DFT results

According to DFT-HSE06, MoCo2Ni (P4/mmm) (remark: doubtful: it includes the strain energy of another functional's geometry) has a formation energy from the elements of 0.51 eV per atom.

At the DFT-r2SCAN level, TiCo2PdSi4 (#6) shows a formation energy from the elements of -0.35 eV per atom.